compound & symmetry & theory & result & measured \\
\hline
rhombohedral Zn2STe & R3m & PBE0 & calculated largest gap near EF 1.914 eV; calculated E_gap (HOMO-LUMO) 1.914 eV & ZnS0.5Te0.5 (alloy): band gap 2.36 eV \\
tetragonal Si2GeC & P-4m2 & GFN1-xTB (tight binding) & average volume per atom 16.3 Å3/atom & - \\